glassy TiO₂, reaction Ti-O + NH3 → Ti-NH2 + H-O of one molecule with one Ti-O bond, site selected as typical, Ti–O distance 1.82 Å, first shell of 5 O for the attacked Ti and 2 Ti for the leaving O, Ti–O–Ti = 146°; rev-vdW-DF2 on r²SCAN+rVV10 geometries (remark: not checked against measurements; a learned potential made the glass; other bonds change too; the search is unsure in glasses with a metal); ΔE(free molecule + empty glass → pre-reaction complex) 1.13 eV
O₂ coadsorbed with acac on Ir(111) (acac preadsorbed at 3.1 nm⁻²), 1.61 nm² cell, acac: acetylacetonate; rev-vdW-DF2 (remark: this method missed its lab check on clean surfaces; the layer rearranges into a lower form than its reference; an adsorbed state may be short-lived; the layer has a lower arrangement that the search missed; the search may have missed a lower arrangement of the layer); E_ad (negative = bound) -1.47 eV
Si-face 4H-SiC(0001) with 1 ML of H in on-top sites, C atom (in C3H9Si; bonded to 3 H and Si; one of 3 alike) of the adsorbed product of the step Si-H* + SiMe3(NMe2) → Si-SiMe3* + HNMe2, 1.02 nm⁻² coverage; r²SCAN ΔSCF on r²SCAN+rVV10 geometries (remark: its lab check passed, but had no case like this; the product may have lower forms); C 1s binding energy (referenced to the vacuum level of the adsorbate-free surface, calibrated to one measured line) 288.83 eV; ΔE_B(C 1s) relative to the substrate line 0.87 eV; C 1s initial-state shift vs. the substrate line -0.57 eV; final-state contribution to the C 1s core-level shift relative to the substrate peak 1.44 eV
single gas-phase pair of neutral Na and Ca atoms, collision: head-on, energy: CM frame, electronic state: lowest found; scalar-relativistic MP2 (remark: not checked against measurements); classical turning point at 1 eV 2.565 angstrom; classical turning point at 3 eV 2.075 angstrom; classical turning point at 10 eV 1.546 angstrom; classical turning point at 30 eV 1.215 angstrom; classical turning point at 100 eV 0.866 angstrom; classical turning point at 300 eV 0.610 angstrom
rock-salt TiN (Fm-3m), Ga on Ti's site; PBEsol (remark: not checked against measurements); principal value of the isotropic elastic dipole tensor, P (positive = expansive) 1.6 eV
amorphous SiO2 with 4.1 OH per nm², reaction O-H* + Hf(NMe2)4 → O-Hf(NMe2)3* + HNMe2 (Hf(NMe2)4 = tetrakis(dimethylamido)hafnium) at a full inhibitor layer of butyltrihydroxysilane (bound by Si(nBu)(OH)3 + H* → SiC4H11O2* + H2O; 2.8 per nm²), 1.45 nm² cell; HSE06-D3(BJ)//r²SCAN+rVV10 (remark: not checked against measurements; an unconfirmed saddle; one patch of a glass that a learned potential made; the slab has a lower form); transition-state energy referenced to the reactants at infinite separation -0.36 eV; reaction barrier from the adsorbed state 0.94 eV
formation of MoNF₃* and HF* from Mo(HF)NF₃* on the Mo/N-terminated (001) facet of β-phase Mo₂N; RPBE//rev-vdW-DF2; activation energy (E_a) relative to the adsorbed reactant state 0.08 eV
Ru (0001), bare, reaction HfCp(NMe2)3 → Hf(C5H5)(NMe2)2* + NMe2* (HfCp(NMe2)3 = (cyclopentadienyl)tris(dimethylamido)hafnium) at a full inhibitor layer of butanoic acid (bound by nPrCOOH → C4H7O2* + ½ H2; 6.3 per nm²), less one molecule per cell,, in-plane cell area 1.57 nm², pressure of the gas 10 Pa; transition-state theory on r²SCAN+rVV10 (remark: not checked against measurements; from a constrained structure, not a true saddle; the final products' energy is unknown; with estimated vibrations); log10 of the net turnover frequency in s⁻¹ at 150 °C, neglecting competing reactions -67.9; log10 of the net turnover frequency in s⁻¹ at 250 °C, neglecting competing reactions -56.2; log10 of the net turnover frequency in s⁻¹ at 350 °C, neglecting competing reactions -48.3
amorphous In-Ga-Zn oxide (In:Ga:Zn = 3:1:2), O atom (bonded to 3 In at 2.05 to 2.15 Å), defect-free, quenched sample 5; LAK on r²SCAN geometries (remark: such values missed their lab check; a learned potential made the glass); electric quadrupole coupling constant C_Q of the O-17 nucleus 5.13 MHz
the second transition state in the aqueous cleavage of the Ge-H bond of Ge(SiH3)F2-H (a cluster model of SiGe) by water, 3 further explicit waters, in pure water, associative path; at this point: Ge-H breaks and H transfer; ωB97M-V/SMD//B3LYP-D4; Ge–H(leaving group) Wiberg bond index 0.32; charge of the central Ge in Knizia's intrinsic atomic orbital scheme 1.30 e; net atomic charge of the leaving H from IAO population analysis -0.23 e
homogeneous gas reaction in which HfCl₄ and SiH₂Cl₂ swap ligands to yield HfHCl₃ and SiHCl₃; CCSD(T)//ωB97X-D3(BJ) (remark: not checked against measurements); ΔH_r(T = 298 K) 108.1 kJ/mol
CH3CH(CH2)OH adsorbed on Cu(111); rev-vdW-DF2; shortest interfacial C–Cu bond, adsorbate C to surface Cu 2.02 angstrom; shortest interfacial O–Cu bond, adsorbate O to surface Cu 2.13 angstrom; d_max(C-C) within the adsorbate 1.52 angstrom; C–O bond length in the adsorbate 1.47 angstrom
Si-Br bond breaking on halogen-etched silicon with H2O as the attacking species (Si(SiH₃)₃-Br cluster, aq.), microsolvated by 3 additional waters, in pure water, associative channel; ωB97M-V/SMD//B3LYP-D4 (remark: this method missed its lab check; no saddle was found, so a constrained structure stands in for it); electronic energy of transition state 1 (silicon–oxygen bond formation) referenced to the infinitely separated reactants -17.9 kJ/mol
gaseous Ti(O)H⁻, triplet, anion of: hydridooxotitanium; ωB97X-D3(BJ); ZPE correction 0.170 eV
polar o-phase (Pca21) ZrO₂ (010) film with 8 layers of metal ions and vacuum on both sides, top and bottom surfaces each losing 2 O per 27 Å² cell and gaining 2 F per O lost, polar direction c; r²SCAN+rVV10 (remark: not checked against measurements; the k-mesh can miss a band edge); electron affinity (EA) based on the bulk conduction band edge, averaged over the top and bottom surfaces 3.50 eV
c-Si (Fd-3m) at a substitutional Ge doping level of 2.3×10²⁰ cm⁻³ (atomic fraction 0.463%), neutral dopants on a regular lattice, r2SCAN cell of the dopant-free crystal, SOC off; LAK on r²SCAN geometries (remark: the same calculation in HSE06 missed its lab check; the relaxation didn't fully converge); calculated bandgap shift upon doping, measured between the host-like band edges -0.002 eV